Relaxed structures from a DFT study of a Si vacancy near the interface of Al2O3 on Si(001)

They can include metastable forms and reference structures, such as a clean host or a free molecule. Learned potentials proposed many of the starting structures, and made any amorphous part.

A periodic cell (Al54H4O93Si103, charge +2), relaxed in r2SCAN:
254
Lattice="10.8885 0 0 0 10.8885 0 0.0498 0.3116 31.9149" pbc="T T T"
O 3.964 7.008 0.148
Si 0.442 5.41 0.377
Si 5.023 5.801 0.549
Si 10.296 0.366 0.553
Si 2.422 3.047 0.738
Si 2.943 8.163 0.7
Si 7.652 8.523 0.721
Si 5.929 10.166 0.755
Si 0.939 1.666 1.919
Si 6.778 6.721 1.901
Si 1.322 6.917 1.914
Si 9.422 9.546 1.882
Si 6.638 1.183 1.995
Si 3.987 4.224 1.977
Si 4.074 9.582 2.063
Si 2.551 0.196 3.187
Si 5.354 2.768 3.219
Si 10.794 8.229 3.242
Si 8.203 0.1 3.335
Si 10.553 3.146 3.309
Si 8.262 5.344 3.256
Si 2.651 5.565 3.349
Si 5.5 8.194 3.38
Si 3.959 1.474 4.602
Si 6.769 4.11 4.588
Si 9.456 6.857 4.625
Si 1.297 9.632 4.567
Si 9.476 1.55 4.663
Si 1.242 4.231 4.673
Si 4.029 6.923 4.681
Si 6.817 9.622 4.686
Si 5.367 0.107 5.968
Si 10.86 0.13 5.954
Si 2.634 2.835 5.987
Si 8.076 2.813 6.047
Si 5.411 5.521 5.963
Si 8.14 8.248 6.028
Si 2.659 8.303 5.989
Si 10.834 5.589 6.056
Si 4.031 4.187 7.325
Si 9.511 9.652 7.333
Si 1.313 1.458 7.361
Si 6.721 1.452 7.378
Si 9.465 4.193 7.372
Si 6.76 6.88 7.356
Si 1.324 6.951 7.383
Si 4.03 9.636 7.352
Si 2.679 0.103 8.723
Si 8.134 0.099 8.708
Si 5.38 2.849 8.711
Si 10.831 2.819 8.72
Si 2.702 5.561 8.703
Si 8.128 5.554 8.737
Si 5.399 8.264 8.707
Si 10.862 8.321 8.723
Si 1.325 4.194 10.046
Si 4.04 1.475 10.053
Si 9.482 1.461 10.106
Si 6.765 4.19 10.08
Si 4.061 6.9 10.092
Si 9.493 6.958 10.059
Si 1.321 9.648 10.113
Si 6.786 9.621 10.062
Si 5.45 0.147 11.381
Si 2.671 2.815 11.402
Si 10.863 5.59 11.38
Si 2.69 8.262 11.438
Si 8.101 2.824 11.456
Si 5.47 5.577 11.462
Si 8.143 8.286 11.458
Si 10.846 10.997 11.495
Si 4.098 4.138 12.704
Si 9.471 4.262 12.716
Si 4.115 9.655 12.688
Si 1.341 1.486 12.826
Si 1.315 6.902 12.8
Si 6.766 1.447 12.855
Si 6.842 6.932 12.873
Si 9.459 9.644 12.87
Si 2.769 5.492 14.014
Si 10.787 2.919 14.062
Si 5.473 8.398 14.115
Si 2.794 10.958 14.084
Si 5.389 2.83 14.18
Si 8.217 5.544 14.247
Si 10.819 8.245 14.193
Si 8.099 11.004 14.292
Si 4.095 6.946 15.266
Si 1.393 4.164 15.364
Si 1.377 9.644 15.4
Si 9.455 1.632 15.524
Si 6.767 4.169 15.543
Si 4.059 1.433 15.575
Si 9.549 6.906 15.713
Si 6.724 9.645 15.734
Si 0.409 0.584 16.442
Si 2.118 2.259 16.567
Si 2.631 8.111 16.636
Si 5.633 5.881 16.655
Si 0.484 5.774 16.772
Si 7.922 2.716 17.032
Si 5.576 0.402 17.106
Si 7.93 8.068 17.058
O 1.539 6.986 17.206
O 6.807 6.862 17.327
O 6.951 1.363 17.51
H 4.813 5.351 17.762
O 3.593 8.703 17.78
H 0.101 0.326 17.878
O 2.175 2.345 18.228
O 0.418 4.994 18.211
O 8.484 8.74 18.418
O 8.267 3.35 18.453
O 5.207 0.338 18.746
Al 1.649 0.845 19.288
Al 1.094 3.613 19.259
O 1.555 10.021 19.27
Al 7.045 0.889 19.403
Al 3.763 8.287 19.447
O 2.549 4.669 19.545
O 8.809 0.619 19.603
O 5.471 7.658 19.566
Al 1.205 6.056 19.699
O 0.395 2.037 19.762
O 5.503 4.708 19.799
O 7.972 5.641 19.823
Al 8.68 9.654 19.942
Al 6.313 6.197 19.951
O 2.292 7.47 19.994
Al 7.627 3.8 20.117
O 10.729 7.22 20.051
O 6.604 2.294 20.315
Al 0.902 8.775 20.335
O 6.933 10.192 20.361
Al 4.485 11.075 20.435
O 2.953 1.051 20.483
Al 3.964 4.44 20.517
O 0.353 4.699 20.583
Al 9.844 1.603 20.655
Al 9.152 6.673 20.658
O 4.313 9.383 20.739
O 10.23 9.66 20.801
Al 6.066 8.705 20.982
O 9.088 3.159 21.136
O 8.133 8.143 21.081
O 4.195 3.062 21.588
O 6.162 6.661 21.729
O 5.244 0.743 21.956
Al 2.902 1.916 22.019
Al 5.893 2.508 22.047
O 6.965 4.075 22.047
O 3.461 5.512 21.957
O 10.564 0.947 22.136
Al 10.439 4.521 22.11
O 1.435 9.175 22.099
O 9.096 5.745 22.202
O 1.614 3.136 22.353
Al 10.728 10.026 22.519
Al 4.713 6.478 22.692
O 6.281 9.142 22.755
O 7.408 1.688 22.91
Al 8.369 3.142 22.945
Al 2.212 4.691 22.926
Al 8.253 8.456 22.882
Al 6.731 10.939 22.915
O 0.756 5.644 23.033
Al 7.273 5.599 23.065
O 2.175 0.912 23.248
O 10.041 8.303 23.171
O 4.053 7.943 23.288
O 8.42 10.221 23.291
Al 0.522 1.959 23.401
O 10.124 3.263 23.398
Al 2.49 8.732 23.391
O 5.293 2.746 23.941
O 5.54 5.591 23.935
Al 0.073 7.015 23.945
O 7.693 7.163 23.964
O 8.001 4.378 24.303
Al 5.033 9.182 24.283
O 0.054 10.637 24.306
O 2.994 4.199 24.429
O 5.789 10.829 24.506
Al 4.779 4.241 24.644
O 1.54 7.813 24.595
O 3.234 9.773 24.663
Al 9.28 10.4 24.835
Al 2.058 0.382 24.966
Al 5.04 1.404 25.014
O 1.014 2.081 25.219
O 10.316 6.196 25.367
O 3.403 1.532 25.575
Al 8.914 5.115 25.575
Al 7.452 7.699 25.642
O 5.778 8.359 25.718
O 8.672 8.997 25.743
Al 2.357 3.094 25.762
O 8.638 0.55 26.155
Al 2.057 8.436 26.206
O 4.574 4.415 26.417
O 5.849 1.957 26.517
O 7.79 6.146 26.484
O 1.555 10.202 26.468
O 1.894 4.867 26.688
O 9.94 4.294 26.808
O 3.543 7.509 26.811
Al 0.306 5.771 26.935
Al 7.393 1.368 27.037
Al 3.486 5.757 27.017
O 0.854 7.526 27.238
Al 8.338 9.785 27.361
Al 5.318 8.207 27.526
O 2.906 2.833 27.633
Al 4.789 2.928 27.582
Al 0.505 10.856 27.697
O 7.333 8.359 27.755
O 8 2.721 27.937
Al 9.718 2.984 27.897
O 10.036 9.749 27.994
O 10.739 1.561 28.149
Al 7.682 6.639 28.213
O 7.199 10.983 28.239
O 5.749 6.618 28.335
Al 10.694 8.143 28.541
Al 1.979 4.238 28.633
O 4.893 9.466 28.641
O 0.522 5.223 28.742
O 9.479 6.91 28.652
O 5.628 3.875 28.797
O 3.373 5.327 28.789
O 4.585 1.384 28.9
Al 2.853 1.546 28.911
O 1.828 11.001 28.986
Al 5.683 10.868 29.201
Al 7.282 3.63 29.301
O 8.014 5.194 29.292
Al 5.03 5.437 29.399
Al 9.823 5.341 29.639
O 1.773 2.761 29.744
O 9.915 3.387 29.665
Al 0.166 2.046 29.907
O 0.545 8.606 29.993
Al 1.366 10.007 30.418
O 7.156 2.85 30.79
O 0.329 0.57 30.999
O 5.473 5.481 31.046
O 6.305 0.348 31.059
H 8.048 8.598 31.2
O 10.161 5.821 31.314
O 2.581 9.595 31.529
H 3.251 2.599 31.638
O 8.984 1.258 31.714
Si 7.381 1.631 31.733
O 1.512 4.535 31.902

A periodic cell (Al54H4O93Si103, charge +2), relaxed in r2SCAN:
254
Lattice="10.8885 0 0 0 10.8885 0 0.0498 0.3116 31.9149" pbc="T T T"
O 1.49 4.167 0.07
O 3.964 7.108 0.072
O 9.524 1.742 0.317
Si 7.955 2.112 0.366
Si 5.047 5.94 0.497
Si 5.919 10.362 0.472
Si 7.75 8.814 0.617
Si 10.629 0.539 0.734
Si 2.649 3.13 0.664
Si 2.931 8.214 0.717
Si 0.235 4.995 0.757
Si 1.293 6.894 1.837
Si 6.779 7.017 1.765
Si 9.49 9.734 1.885
Si 6.628 1.294 1.988
Si 1.438 1.606 1.95
Si 4.075 4.386 1.98
Si 4.232 9.638 2.004
Si 0.03 3.234 3.004
Si 2.81 0.189 3.245
Si 5.423 2.929 3.222
Si 0.008 8.341 3.173
Si 8.23 0.223 3.337
Si 2.715 5.716 3.333
Si 8.045 5.785 3.303
Si 5.563 8.328 3.39
Si 9.615 1.757 4.47
Si 1.393 9.717 4.546
Si 4.103 1.574 4.631
Si 1.367 4.312 4.62
Si 6.834 4.262 4.574
Si 9.549 7.024 4.595
Si 4.114 7.029 4.67
Si 6.894 9.727 4.701
Si 0.045 0.284 5.845
Si 5.482 0.22 5.997
Si 2.729 2.934 5.972
Si 8.227 2.959 5.952
Si 5.47 5.644 5.981
Si 0.024 5.666 5.983
Si 2.74 8.402 5.982
Si 8.226 8.372 6.042
Si 1.387 1.553 7.316
Si 6.872 1.582 7.327
Si 4.115 4.275 7.322
Si 9.561 4.306 7.343
Si 1.401 7.027 7.338
Si 6.846 6.986 7.35
Si 4.113 9.737 7.343
Si 9.619 9.795 7.285
Si 2.745 0.199 8.697
Si 8.234 0.21 8.683
Si 0.027 2.911 8.689
Si 5.489 2.94 8.679
Si 8.212 5.647 8.719
Si 2.772 5.651 8.686
Si 0.059 8.422 8.673
Si 5.476 8.364 8.701
Si 4.128 1.563 10.014
Si 1.404 4.276 10.027
Si 9.576 7.059 10.023
Si 6.875 9.723 10.033
Si 9.572 1.556 10.089
Si 6.851 4.279 10.062
Si 4.136 6.986 10.072
Si 1.402 9.73 10.086
Si 5.521 0.229 11.358
Si 2.754 2.894 11.379
Si 8.176 2.905 11.44
Si 0.045 5.674 11.352
Si 5.538 5.653 11.444
Si 2.761 8.343 11.423
Si 8.219 8.37 11.434
Si 0.034 0.185 11.473
Si 4.17 4.213 12.693
Si 9.545 4.342 12.697
Si 4.191 9.731 12.669
Si 6.832 1.526 12.834
Si 1.417 1.557 12.801
Si 1.384 6.974 12.778
Si 6.913 7.006 12.847
Si 9.532 9.721 12.85
Si 10.852 2.984 14.044
Si 2.826 5.557 14.005
Si 2.861 0.138 14.068
Si 5.537 8.459 14.099
Si 5.452 2.897 14.176
Si 8.277 5.607 14.232
Si 10.883 8.308 14.173
Si 8.155 0.182 14.269
Si 4.157 7.007 15.252
Si 1.455 4.216 15.356
Si 1.445 9.701 15.375
Si 9.507 1.693 15.502
Si 6.833 4.227 15.542
Si 4.112 1.5 15.569
Si 9.609 6.966 15.688
Si 6.785 9.709 15.711
Si 0.457 0.63 16.411
Si 2.159 2.304 16.567
Si 5.689 5.939 16.648
Si 2.683 8.16 16.629
Si 0.53 5.819 16.763
Si 7.969 2.748 17.041
Si 7.989 8.124 17.036
Si 5.614 0.446 17.094
O 1.582 7.034 17.159
O 6.858 6.937 17.28
O 6.989 1.398 17.501
H 0.139 0.36 17.843
H 4.886 5.406 17.765
O 3.621 8.726 17.801
O 2.17 2.362 18.229
O 0.451 5.036 18.198
O 8.537 8.769 18.404
O 8.318 3.355 18.47
O 5.23 0.364 18.727
Al 1.641 0.841 19.287
Al 1.07 3.617 19.264
O 1.511 10.02 19.269
Al 7.06 0.884 19.404
Al 3.771 8.257 19.458
O 8.82 0.61 19.608
O 2.516 4.661 19.593
O 5.474 7.614 19.596
Al 1.187 6.048 19.738
O 0.392 2.031 19.767
O 5.452 4.693 19.806
O 7.952 5.614 19.846
Al 8.684 9.643 19.949
Al 6.29 6.15 20.026
O 2.282 7.464 19.991
Al 7.658 3.773 20.14
O 10.715 7.214 20.078
O 6.613 2.286 20.313
O 6.937 10.173 20.328
Al 0.889 8.772 20.352
Al 4.49 11.075 20.42
O 2.947 1.034 20.479
Al 3.936 4.418 20.552
O 0.288 4.688 20.566
Al 9.853 1.576 20.674
Al 9.141 6.647 20.684
O 4.321 9.382 20.712
O 10.213 9.644 20.827
Al 6.069 8.706 20.972
O 8.109 8.118 21.086
O 9.092 3.127 21.161
O 4.181 3.026 21.595
O 6.152 6.601 21.784
O 5.259 0.715 21.942
Al 2.876 1.895 22.024
O 3.444 5.479 21.998
Al 5.884 2.481 22.056
O 6.957 4.041 22.057
Al 10.428 4.489 22.122
O 1.417 9.149 22.117
O 10.559 0.921 22.157
O 9.082 5.711 22.221
O 1.588 3.126 22.35
Al 10.704 9.993 22.548
Al 4.697 6.439 22.741
O 6.269 9.115 22.747
O 7.398 1.659 22.924
Al 8.224 8.419 22.902
Al 6.72 10.913 22.94
Al 8.359 3.109 22.967
Al 2.195 4.662 22.966
O 0.741 5.62 23.037
Al 7.249 5.558 23.094
O 10.015 8.261 23.181
O 2.157 0.906 23.266
O 4.023 7.916 23.285
O 8.405 10.187 23.312
Al 0.509 1.936 23.423
O 10.113 3.241 23.422
Al 2.457 8.698 23.421
O 5.253 2.696 23.941
O 5.513 5.536 23.983
Al 0.039 6.973 23.967
O 7.68 7.118 23.986
O 7.975 4.33 24.318
Al 5.003 9.15 24.28
O 10.921 10.589 24.326
O 2.961 4.157 24.468
O 5.768 10.79 24.515
O 1.498 7.786 24.624
O 3.218 9.765 24.647
Al 4.751 4.179 24.684
Al 9.257 10.363 24.866
Al 2.033 0.339 24.986
Al 5.006 1.361 25.028
O 0.981 2.035 25.235
O 10.298 6.133 25.387
O 3.374 1.495 25.614
Al 8.9 5.05 25.588
Al 7.431 7.636 25.675
O 5.741 8.263 25.673
Al 2.31 3.052 25.805
O 8.632 8.956 25.758
O 8.629 0.518 26.181
Al 1.978 8.353 26.265
O 5.837 1.938 26.501
O 4.53 4.321 26.463
O 7.793 6.076 26.51
O 1.505 10.134 26.489
O 1.835 4.827 26.715
O 9.903 4.22 26.823
O 3.474 7.389 26.772
Al 0.258 5.702 26.979
Al 3.434 5.657 27.046
Al 7.34 1.283 27.051
O 0.768 7.466 27.298
Al 5.22 8.07 27.435
Al 8.268 9.702 27.387
Al 4.731 2.816 27.614
O 2.791 2.802 27.655
O 7.281 8.252 27.735
Al 0.437 10.781 27.717
Al 9.664 2.912 27.91
O 7.954 2.604 28
O 9.965 9.677 28.04
O 10.701 1.5 28.172
Al 7.642 6.548 28.246
O 7.066 10.859 28.185
O 5.692 6.501 28.29
O 4.687 9.366 28.407
Al 10.624 8.078 28.626
O 4.47 1.298 28.743
Al 1.918 4.187 28.701
O 0.458 5.174 28.798
O 3.337 5.246 28.825
O 9.399 6.861 28.822
Al 2.756 1.487 28.894
O 5.578 3.73 28.899
O 1.744 10.94 29.016
Al 5.478 10.71 29.085
O 7.958 5.092 29.327
Al 7.256 3.513 29.361
Al 5.006 5.346 29.405
O 9.865 3.323 29.664
O 1.732 2.697 29.805
Al 9.78 5.263 29.778
Al 0.115 2.009 29.935
O 0.502 8.563 30.054
Al 1.287 9.983 30.462
O 5.669 10.876 30.826
O 7.352 2.764 30.913
O 0.232 0.552 31.034
O 5.495 5.526 31.039
H 8.205 8.763 31.142
H 3.525 2.87 31.483
O 10.053 5.471 31.535
O 2.484 9.69 31.63

A periodic cell (Al54H4O93Si103, charge +2), relaxed in r2SCAN:
254
Lattice="10.8885 0 0 0 10.8885 0 0.0498 0.3116 31.9149" pbc="T T T"
O 3.967 7.068 0.094
Si 8.508 2.684 0.352
Si 5.046 5.903 0.499
Si 6.083 10.535 0.475
Si 10.702 0.42 0.625
O 9.45 4.032 0.584
Si 7.785 8.843 0.649
Si 2.206 3.391 0.776
Si 3.001 8.218 0.757
Si 0.01 4.337 1.342
O 0.198 5.963 1.386
Si 6.995 1.527 1.8
Si 6.789 7.023 1.754
Si 1.486 1.494 1.918
Si 9.519 9.761 1.922
Si 4.01 4.371 1.957
Si 1.359 7.003 2.028
Si 4.362 9.688 1.967
Si 5.516 2.924 3.097
Si 2.918 0.174 3.237
Si 8.257 0.272 3.333
Si 0.175 2.965 3.293
Si 0.071 8.471 3.28
Si 2.802 5.737 3.412
Si 8.001 5.923 3.396
Si 5.609 8.348 3.407
Si 4.213 1.601 4.585
Si 9.616 1.665 4.636
Si 6.839 4.275 4.555
Si 9.62 7.074 4.63
Si 1.478 9.797 4.62
Si 1.488 4.305 4.71
Si 4.18 7.066 4.731
Si 6.951 9.756 4.701
Si 5.534 0.238 5.999
Si 0.115 0.283 5.967
Si 2.857 2.929 6.011
Si 8.23 2.988 5.987
Si 0.073 5.668 6.005
Si 5.535 5.668 6.018
Si 2.792 8.429 6.028
Si 8.275 8.408 6.07
Si 1.47 1.589 7.37
Si 6.899 1.597 7.36
Si 4.192 4.293 7.37
Si 9.594 4.325 7.365
Si 1.445 7.038 7.365
Si 6.905 7.015 7.382
Si 4.167 9.77 7.372
Si 9.675 9.789 7.354
Si 2.802 0.217 8.74
Si 8.278 0.231 8.711
Si 0.077 2.942 8.711
Si 5.54 2.953 8.729
Si 2.821 5.664 8.709
Si 8.261 5.671 8.75
Si 0.106 8.415 8.723
Si 5.523 8.389 8.724
Si 4.168 1.586 10.06
Si 9.618 1.581 10.11
Si 1.442 4.305 10.056
Si 6.9 4.301 10.094
Si 4.177 7.011 10.092
Si 9.617 7.07 10.07
Si 1.446 9.746 10.117
Si 6.914 9.748 10.062
Si 5.561 0.249 11.389
Si 2.783 2.917 11.407
Si 0.085 5.692 11.389
Si 2.801 8.36 11.449
Si 0.07 0.204 11.492
Si 8.221 2.926 11.466
Si 5.574 5.675 11.462
Si 8.25 8.392 11.459
Si 4.199 4.242 12.713
Si 9.58 4.363 12.726
Si 4.223 9.753 12.694
Si 1.442 1.58 12.826
Si 1.419 6.999 12.807
Si 6.868 1.55 12.859
Si 6.939 7.029 12.87
Si 9.56 9.747 12.869
Si 2.858 5.581 14.028
Si 2.884 0.159 14.083
Si 10.878 3.003 14.069
Si 5.56 8.477 14.119
Si 5.478 2.921 14.188
Si 8.301 5.63 14.247
Si 10.905 8.332 14.186
Si 8.184 0.204 14.291
Si 4.176 7.036 15.283
Si 1.478 4.245 15.373
Si 1.463 9.724 15.388
Si 9.527 1.718 15.529
Si 4.127 1.529 15.579
Si 6.853 4.254 15.555
Si 9.624 6.996 15.702
Si 6.804 9.729 15.726
Si 0.484 0.658 16.418
Si 2.176 2.334 16.579
Si 2.686 8.184 16.645
Si 5.71 5.961 16.663
Si 0.538 5.846 16.765
Si 7.975 2.771 17.05
Si 8 8.147 17.049
Si 5.62 0.465 17.089
O 1.593 7.053 17.189
O 6.872 6.959 17.316
O 6.991 1.419 17.51
H 4.907 5.421 17.778
O 3.595 8.771 17.831
H 0.172 0.391 17.854
O 2.159 2.388 18.246
O 0.433 5.064 18.202
O 8.539 8.793 18.424
O 8.302 3.373 18.489
O 5.228 0.385 18.727
Al 1.606 0.863 19.282
Al 1.057 3.641 19.258
O 1.451 10.044 19.307
Al 7.045 0.91 19.397
Al 3.734 8.281 19.477
O 8.806 0.633 19.614
O 2.502 4.691 19.589
O 5.438 7.63 19.614
Al 1.165 6.077 19.73
O 0.37 2.06 19.776
O 5.451 4.695 19.816
O 7.93 5.638 19.856
Al 6.267 6.17 20.023
O 2.25 7.494 20.028
Al 8.665 9.675 19.956
Al 7.617 3.797 20.137
O 10.688 7.241 20.09
O 6.586 2.3 20.318
O 6.92 10.207 20.347
Al 4.47 0.214 20.405
Al 0.844 8.797 20.385
O 2.92 1.045 20.475
Al 3.921 4.428 20.542
O 0.273 4.713 20.56
Al 9.83 1.606 20.679
Al 9.113 6.676 20.681
O 4.3 9.413 20.717
O 10.161 9.659 20.889
Al 6.042 8.737 20.966
O 8.078 8.144 21.088
O 9.069 3.162 21.165
O 4.143 3.041 21.604
O 6.132 6.604 21.79
O 5.213 0.737 21.946
Al 2.845 1.885 22.029
O 3.426 5.502 21.978
Al 5.854 2.497 22.052
O 6.927 4.059 22.054
Al 10.389 4.495 22.098
O 10.511 0.95 22.177
O 9.07 5.749 22.23
O 1.369 9.179 22.151
O 1.551 3.117 22.33
Al 10.661 10.03 22.602
Al 4.673 6.447 22.741
O 6.245 9.139 22.741
O 7.375 1.666 22.904
Al 2.183 4.654 22.927
Al 8.212 8.486 22.883
Al 6.673 10.934 22.934
Al 8.323 3.125 22.963
O 0.721 5.606 23.021
Al 7.229 5.588 23.075
O 9.982 8.282 23.236
O 2.109 0.893 23.277
O 3.998 7.94 23.267
Al 0.471 1.986 23.417
O 10.072 3.276 23.424
Al 2.407 8.664 23.42
O 8.353 10.225 23.41
O 5.263 2.691 23.944
Al 10.877 6.934 23.941
O 7.658 7.186 23.943
O 5.49 5.566 24.001
O 7.937 4.36 24.295
Al 4.952 9.156 24.282
O 2.99 4.114 24.384
O 10.841 10.651 24.378
O 5.693 10.793 24.499
O 1.455 7.726 24.606
Al 4.756 4.173 24.68
O 3.119 9.675 24.747
Al 1.905 0.369 25.008
Al 4.922 1.36 25.005
Al 9.171 10.548 24.971
O 0.934 2.117 25.225
O 10.318 6.008 25.402
O 3.296 1.476 25.582
Al 8.839 5.012 25.609
Al 7.35 7.707 25.576
O 5.685 8.304 25.698
Al 2.325 3.089 25.767
O 8.392 9.179 25.904
O 8.728 0.994 26.168
Al 2.055 8.44 26.168
O 7.693 6.145 26.364
O 5.72 1.834 26.516
O 4.524 4.198 26.463
O 1.403 10.145 26.463
O 1.988 4.862 26.576
O 3.455 7.383 26.743
Al 0.547 5.852 26.807
O 9.498 4.04 26.947
Al 7.192 1.145 27.042
Al 3.611 5.651 27.134
O 0.836 7.549 27.243
Al 5.102 8.036 27.45
Al 9.431 2.386 27.599
O 2.703 2.731 27.644
Al 4.649 2.714 27.658
Al 8.146 9.436 27.664
Al 0.384 10.56 27.813
O 7.07 8.103 27.943
O 5.405 6.293 28.095
Al 7.455 6.409 28.1
O 9.87 9.475 28.128
O 6.959 10.679 28.11
O 7.758 2.301 28.192
O 10.577 1.216 28.256
O 0.46 5.117 28.506
O 9.348 6.669 28.465
O 4.591 9.273 28.505
Al 10.613 7.872 28.617
O 4.339 1.193 28.746
Al 1.855 4.049 28.662
Al 9.589 4.863 28.727
Al 2.606 1.368 28.873
O 3.241 5.13 28.874
O 5.461 3.59 29.003
O 7.782 4.96 29.029
O 1.766 10.716 28.97
Al 5.378 10.642 29.137
O 9.774 3.227 29.385
Al 7.171 3.383 29.442
Al 4.911 5.224 29.449
O 1.539 2.568 29.748
Al 10.767 1.91 30.008
O 0.519 8.346 30.032
Al 1.335 9.771 30.43
O 5.781 10.941 30.811
O 5.53 5.583 30.996
O 0.331 11.188 30.989
O 7.501 3.106 31.09
H 8.283 8.769 31.189
H 2.803 3.606 31.317
O 2.566 9.597 31.574
O 9.805 1.937 31.772
